interstitial H near the interface of orthorhombic Hf0.5Zr0.5O2(100) on amorphous Al2O3, 2.1 Å into the amorphous Al2O3 from interface 2, bonded to 1 O at charge +1, bonded to 1 Al at charge -1 | HSE06 (remark: one site in one model; shallow levels aren't counted) | q_stable at E_F = E_VBM of orthorhombic Hf0.5Zr0.5O2 1 e | stable charge state with the Fermi level at the CBM of orthorhombic Hf0.5Zr0.5O2 -1 e